Simulation summary

Co2AgCu (Cm) was studied in DFT-r2SCAN, where its a-axis lattice constant equals 4.532 Å, its unit-cell parameter b equals 2.616 Å and its c-axis lattice parameter equals 8.694 Å.
Within DFT-PBEsol, monoclinic Ca3N2 (No. 12) is found to have a computed bandgap energy of 1.5 eV. Measurements on Ca3N2 (α, anti-bixbyite, Ia-3) find a band gap of 1.55 eV.
A (110) slab of tetragonal Ta5Rh (No. 123) (d_slab = 9.2 Å) was studied in r²SCAN+D3(BJ)-ATM, where its surface energy σ equals 2.9 J/m2.
tetragonal Pt8Si (No. 139) was studied in PET-MAD-S 1.6 (machine-learned potential), where its bulk modulus B_0 equals 222 GPa.
Within DFT-HSE06, the (100) surface of PtAg3 (I4/mmm) (6.1 Å film) (remark: doubtful: it includes the strain energy of another functional's geometry) is found to have a surface energy σ of 1.1 J/m2.
orthorhombic Sr3MgIn (No. 63) was studied in optPBE-vdW (remark: doubtful: it includes the strain energy of another functional's geometry), where its enthalpy of formation equals -0.2 eV/atom.
Within DFT-r2SCAN, the (10-10) surface of Nb2RhAl3 (P63/mmc) (9.0 Å film) is found to have an E_vac − E_F of 3.9 eV.
A phosphorus-on-carbon substitution (P_C) in rhombohedral Sc5C (No. 166) (1 in every 4 substituted) was studied in TM, where its density of states within about 0.4 eV of the Fermi energy equals 1.335 states/eV per atom.
Zr2PdGe2 (P4/mbm) was studied in DFT-HSE06, where its computed bandgap energy equals 0.0 eV.
Within HSE06+D3, a freestanding sheet of monoclinic HfPt2S3Se3 (No. 8) (number of layers: 2) is found to have a nearest-neighbor distance averaged over all atoms of 2.444 Å, a thickness between the outermost atoms of 9.357 Å and a mean layer spacing of 5.894 Å.
Within r²SCAN+SOC, a neutral hafnium self-interstitial (Hf_i) in trigonal Hf2Zr2TaSe10 (No. 164) (45 atoms/cell) is found to have a density of states within about 0.4 eV of the Fermi energy of 0.334 states/eV per atom.
Within DFT (LDA), the (001) surface of MgRhZn (I4/mmm) (13.6 Å film) (remark: doubtful) is found to have a density of states within about 0.2 eV of the Fermi energy of 0.464 states/eV per atom.
Within DFT-PBEsol, rhombohedral BeZn3Se3S (No. 160) is found to have a polycrystalline P-wave velocity of 4.907 km/s, an aggregate shear-wave velocity V_S of 2.663 km/s and a Debye temperature Θ_D from the average sound velocity of 325.4 K.
Within MS2, an antimony-on-tellurium substitution (Sb_Te) (next to 6 Pb) in rhombohedral Pb3SnSe2Te2 (No. 160) (1 in every 8 substituted) (remark: doubtful: it includes the strain energy of another functional's geometry) is found to have a substitution energy of 1.2 eV.
A (11-20) slab of trigonal Zn2InSb2 (No. 164) (d_slab = 8.6 Å) was studied in SevenNet-0 (machine-learned potential), where its surface energy σ equals 0.3 J/m2.
Within MS1, monoclinic ordered Ga0.5Al0.5As0.125P0.125Sb0.75 (No. 8) is found to have a density of states within about 0.4 eV of the Fermi energy of 0.045 states/eV per atom.
Within PBEsol+D3, a zinc-on-gallium substitution (Zn_Ga) (next to 1 As and 3 Sb) in orthorhombic ordered GaAs0.5Sb0.5 (No. 31) (1 in every 16 substituted) is found to have a computed highest occupied to lowest unoccupied eigenvalue gap of 0.000 eV.
A silver-on-aluminum substitution (Ag_Al) in gamma-TiAl (No. 123) (1 in every 16 substituted) was studied in DFT-r2SCAN, where its a-axis lattice constant equals 2.807 Å, its c-axis lattice parameter equals 4.083 Å, its mean dopant-site bond length (CN = 12) equals 2.861 Å and its atomic volume change ΔΩ/Ω_0 equals 0.225 %.
Within DFT-PBEsol, a (001) slab of orthorhombic LuNiAl2 (No. 63) (d_slab = 10.2 Å) is found to have a density of states within about 0.2 eV of the Fermi energy of 0.638 states/eV per atom.
A neutral carbon vacancy (V_C) (site 4 of 4) in triclinic AgC4NH3I (No. 2) (60-atom cell, chemical potentials of the pure elements) was studied in SG4 (remark: doubtful: it includes the strain energy of another functional's geometry), where its formation enthalpy equals 3.1 eV.
Within r²SCAN+D3(BJ)-ATM, a (001) slab of tetragonal Sc4In2O (No. 139) (d_slab = 22.6 Å) (remark: doubtful) is found to have an E_vac − E_F of 3.6 eV.
A (010) slab of orthorhombic Ba2IrPdIn4 (No. 38) (d_slab = 11.3 Å) was studied in SCAN+rVV10, where its E_vac − E_F equals 3.5 eV.
Within DFT-HSE06, a neutral phosphorus self-interstitial (P_i) in tetragonal Ca4GaP (No. 123) (24-atom cell, chemical potentials of the pure elements) (remark: doubtful: it includes the strain energy of another functional's geometry) is found to have a formation enthalpy of -1.4 eV.
Within DFT-HSE06, a (10-10) slab of trigonal TiNb2Ru3 (No. 164) (d_slab = 7.6 Å) is found to have a computed bandgap energy of 0.0 eV.
Within DFT-PBEsol, tetragonal La9Ga4 (No. 87) (remark: without LO-TO splitting) is found to have a highest Γ-point phonon frequency of 147 cm⁻¹.
Within DFT-HSE06, orthorhombic Ta2TiNb3Mo10 (No. 38) is found to have a computed bandgap energy of 0.0 eV.
Within r²SCAN+SOC, a neutral rhodium antisite on the vanadium site (Rh_V) in hexagonal VRh3 (No. 194) (supercell size: 24 atoms, chemical potential limit: V-rich) is found to have a formation enthalpy of 2.3 eV.
The (110) surface of TaMo2 (P4/mmm) (6.7 Å film) was studied in LDA (VWN) (remark: doubtful: it includes the strain energy of another functional's geometry), where its surface energy σ equals 3.3 J/m2.
A neutral molybdenum antisite on the tantalum site (Mo_Ta) (next to 2 Mo, 2 Ta and 4 W) in orthorhombic Ta3W3Mo2 (No. 38) (32-atom cell, chemical potentials of the pure elements) was studied in DFT-HSE06 (remark: doubtful: it includes the strain energy of another functional's geometry), where its formation enthalpy equals -0.1 eV.
Within DFT-r2SCAN, orthorhombic HfTa2WSi2 (No. 42) is found to have a cell volume per atom of 16 A^3/atom.
The (110) surface of Ti5MoZn4 (P4/mmm) (6.7 Å film) was studied in DFT-PBEsol, where its surface energy σ equals 2.1 J/m2.
The (10-10) surface of Ta4W2Mo3 (P-3m1) (15.6 Å film) was studied in DFT-r2SCAN, where its density of states within about 0.2 eV of the Fermi energy equals 0.758 states/eV per atom.